DFT results

compound; symmetry; case; theory; remark; result; lab value
LiAuS2; C2/m; (100) surface, 16.8 Å film; HSE06; -; γ_surf 0.16 J m-2; -
YPt2Cu2; I4/mmm, tetragonal; neutral interstitial copper (Cu_i), 25-atom cell, from the pure elements; HSE06; doubtful: it includes the strain energy of another functional's geometry; formation enthalpy 0.70 eV; -
lithium hafnium chloride; R-3, rhombohedral; two-dimensional crystal, 1 layer; PET-MAD-S 1.6 (machine-learned potential); doubtful: it includes the strain energy of another functional's geometry; heat of formation -2.12 eV per atom; -
MgPdGa; P-62m, hexagonal; -; SOGGA; -; theoretical energy gap 0.00 eV; -
PdNiAuIn2; P3m1, trigonal; -; BEEF-vdW; doubtful: it includes the strain energy of another functional's geometry; heat of formation -0.17 eV per atom; -
Bi5SbS9; Cm; -; rev-vdW-DF2; -; hole conductivity effective mass (directional harmonic mean) 0.464 m_e; -
CoAl3; P-3m1, trigonal; neutral cobalt vacancy (VCo), 36-atom cell, Al-rich; rMS-RPBEl; doubtful: it includes the strain energy of another functional's geometry; formation enthalpy 0.66 eV; -
La3AuZn2; -; (110) film, about 8 Å thick, with Cu for the outermost Au; HSE06; -; theoretical energy gap 0.00 eV; -
PtPd3; P-6m2; Au substituting for Pt, 25% Au; r²SCAN; -; electronic density of states near the Fermi level (within about 0.4 eV) 1.623 states/eV per atom; -
CoPt2Ni; -; (100) film, about 9 Å thick ({110} on the underlying tetragonal axes), with Pd for the outermost Pt; HSE06; -; WF 4.46 eV; -
W2O3I2Br2; P1; -; rev-vdW-DF2; -; mean atomic volume 24.7 Å3/atom; -
(10-10)-oriented ZrRh3Ge2 surface; P63/mmc, hexagonal; 7.3 Å film; PBEsol; -; electronic density of states near the Fermi level (within about 0.2 eV) 0.678 states/eV per atom; -
8H-zinc sulphide; -; carbon-for-zinc substitution (CZn) (site 2 of 4), 1 in 24; PBEsol; doubtful: this method may have relaxed the cell to another structure than the given one; "theoretical largest energy gap near the Fermi level 0.878 eV; theoretical energy gap between occupied and unoccupied states 0.112 eV"; undoped ZnS (8H, P63mc): band gap = 3.83 eV
Ag2InAlTe4; I-4, tetragonal; lead-for-silver substitution (PbAg) (site 1 of 2), 1 in 10; r²SCAN; -; "lattice parameter a 6.507 angstrom; c lattice constant 12.59 angstrom; average bond length at the dopant site (4 nearest neighbors) 3.112 angstrom; relative change in volume per atom 2.941 %"; -
Zr3NbBi; C2/m; -; OFR2; doubtful: it includes the strain energy of another functional's geometry; heat of formation -0.16 eV per atom; -
La2MnAu3Ge4; P-4m2, tetragonal; -; PBEsol; -; "electronic density of states near the Fermi level (within about 0.4 eV) 0.479 states/eV per atom; spin polarization ratio near the Fermi energy -22.34 %; largest atomic spin magnetic moment 3.539 μB"; -
WMoIr3Co3; P-6m2, hexagonal; -; BEEF-vdW; -; "electronic density of states near the Fermi level (within about 0.4 eV) 0.767 states/eV per atom; spin polarization ratio near the Fermi energy 0.38 %; largest atomic spin magnetic moment 0.832 μB"; -
(11-20)-oriented LaAuAs surface; P3m1, trigonal; 4.4 Å film; HISS; doubtful; electronic density of states near the Fermi level (within about 0.2 eV) 0.556 states/eV per atom; -
RhAl8; I4/mmm, tetragonal; -; r2SCAN+SOC; -; electronic density of states near the Fermi level (within about 0.2 eV) 0.451 states/eV per atom; -
YGaI4; C2/m; sheet, 1 layer; HSE06; -; theoretical energy gap 2.14 eV; -
NiCuTe; -; (001) thin film, about 12 Å thick (on the ordered crystal's own axes), with Mn for the outermost Cu; MS-PBEl; -; theoretical energy gap 0.00 eV; -
Pd3CuSe6; R3, rhombohedral; chlorine-for-selenium substitution (ClSe) (site 1 of 2), 1 in 24; PBEsol; -; electronic density of states near the Fermi level (within about 0.4 eV) 0.448 states/eV per atom; -
AcMnOTe2; C2/m, monoclinic; neutral oxygen vacancy (VO), 30-atom cell; PBEsol; not the ground state; greatest distance moved by any host atom 0.235 angstrom; -
(100)-oriented BaMg2As2 surface; I4/mmm, tetragonal; 4.3 Å film; HSE06; -; theoretical smallest direct gap 1.777 eV; -